{"formula": "orthorhombic cesium nickel sulfide (Cs2Ni3S4)", "sg": "Fmmm", "case": "temperature: 600, bands: hse06, carriers: electrons, doping: 21", "xc": "strained cells' levels (r2SCAN, without spin-orbit coupling)", "electrons' deformation potential [eV]": 0.3}
{"formula": "trigonal magnesium zinc oxide (MgZn2O3)", "sg": "P-3m1", "case": "temperature: 300, carriers: electrons, doping: 19", "xc": "r2SCAN", "electrons' deformation potential [eV]": 6.8, "electronic permittivity, as AMSET was given it": 4.0, "static permittivity, as AMSET was given it": 18.2, "polar phonon's effective energy [meV]": 69, "longitudinal modulus, as AMSET was given it [GPa]": 298}
{"formula": "CdTe (cadmium telluride)", "case": "temperature: 300, bands: hse06, carriers: electrons, doping: 19", "xc": "strained cells' levels (r2SCAN, without spin-orbit coupling)", "electrons' deformation potential [eV]": 5.1}
{"formula": "PbSb2O6-type CaSb2O6", "sg": "P-31m", "case": "temperature: 300, carriers: electrons, doping: 19", "xc": "r2SCAN", "electrons' deformation potential [eV]": 6.0, "electronic permittivity, as AMSET was given it": 3.4, "static permittivity, as AMSET was given it": 8.9, "polar phonon's effective energy [meV]": 58, "longitudinal modulus, as AMSET was given it [GPa]": 187}
{"formula": "monoclinic rubidium copper palladium selenide (RbCuPdSe5)", "sg": "P21/m", "xc": "strained cells' levels (r2SCAN, without spin-orbit coupling)", "electrons' deformation potential [eV]": 1.0}
{"formula": "Ba2MgCdTe4", "sg": "Pmc21", "case": "temperature: 300, bands: hse06, carriers: electrons, doping: 19", "xc": "strained cells' levels (r2SCAN, without spin-orbit coupling)", "electrons' deformation potential [eV]": 1.1}
{"formula": "trigonal KSnGeH", "sg": "P3m1", "case": "temperature: 300, bands: hse06, carriers: electrons, doping: 19", "xc": "strained cells' levels (r2SCAN, without spin-orbit coupling)", "electrons' deformation potential [eV]": 5.3}